{"compound": "SiMe3(NHSiMe3) adsorbed on α-cristobalite SiO2(101) with 4.9 Si-CH3 per nm²", "system": "molecular adsorption, coverage 0.61 nm⁻²", "method": "r²SCAN+rVV10", "Bader charge on the adsorbate (net, positive for electron loss) [e]": 0.01, "VL shift upon adsorption [eV]": 0.11}
{"compound": "a stack of monoclinic HfO2(010) between Mo(110) electrodes with 5.6 more O per nm²", "system": "interface 1", "method": "r2SCAN meta-GGA", "remark": "one small model of the interface", "areal density of electrode–oxide Mo-Hf bonds [per nm²]": 0.9, "mean Mo–Hf bond distance between electrode and oxide [Å]": 3.52, "areal density of electrode–oxide Mo-O bonds [per nm²]": 27.1, "mean Mo–O bond distance between electrode and oxide [Å]": 2.18}
{"compound": "cubic gold", "space_group": "Fm3̄m", "system": "substitutional Cl", "method": "DFT (PBEsol)", "remark": "not checked against measurements", "formation energy relative to the most stable Cl site [eV]": 0.00}
{"compound": "wz-GaN with a cation-site Sc concentration of 33.3%", "system": "(0001) film, biaxial strain ε = 0%, one quasi-random cation arrangement in a Ga₃₂Sc₁₆N₄₈ cell", "method": "r²SCAN+rVV10", "remark": "the same calculation in HSE06 missed its lab check", "theoretical E_gap (counting any defect levels) [eV]": 2.93}
{"compound": "gas-phase reaction Si(CH3)3(NHSi(CH3)3) + cyclo[OSiH2OSiH2OSiH2OSiH2] → Si(CH3)3(NHSiH2OSiH2OSiH2OSiH2OSi(CH3)3)", "system": "second reactant: a molecular model of a siloxane ring of four Si; surface modeled: silica", "method": "transition-state theory with Eckart tunneling on ωB97M-V//ωB97X-D3(BJ)", "remark": "not checked against measurements", "log₁₀ reaction probability per collision (100 °C, high-pressure limit)": -24.5, "log₁₀ reaction probability per collision (200 °C, high-pressure limit)": -21.1, "log₁₀ reaction probability per collision (300 °C, high-pressure limit)": -18.9, "log₁₀ reaction probability per collision (400 °C, high-pressure limit)": -17.2}
{"compound": "TaCl5 adsorbed on bare anatase TiO2(101)", "system": "coverage 0.86 per nm², intact", "method": "ωB97M-V//r²SCAN+rVV10", "remark": "not checked against measurements", "E_ad (negative values indicate attraction to the surface) [eV]": -2.22}
{"compound": "reaction Mo(cyclo[CCHCHCHCH])(Cp)* → Mo(Cp)* + cyclo[CCHCHCHCH]* on Si-terminated Mo3Si(110)", "method": "optB88-vdW//rev-vdW-DF2", "remark": "this method puts whole depositions too far uphill", "Δ_rE for separately adsorbed species [eV]": -0.22}
{"compound": "W(110) with a terrace F coverage of 3.5 nm⁻²", "system": "etch step *WOF2 + *F → WOF3(g) (the W is an adatom, and takes F from the terrace), cell area 1.13 nm²", "method": "r²SCAN+rVV10", "W-F separation at the saddle point (bond formed in the reaction) [Å]": 2.74, "W-F interatomic distance at the saddle point, shorter of two bonds the reaction breaks [Å]": 2.48, "W–F distance at the saddle point, longer of two bonds broken by the reaction [Å]": 4.15, "lower bound on the magnitude of the transition-state imaginary frequency [cm^-1]": 212}